First-principles data

When Ba5Hf4S13 (barium hafnium sulfide) (I4/mmm) is calculated with r²SCAN+rVV10, the average QTAIM charge of Ba is 1.55 e, the average QTAIM charge of Hf is 2.25 e and the average QTAIM charge of S is -1.29 e.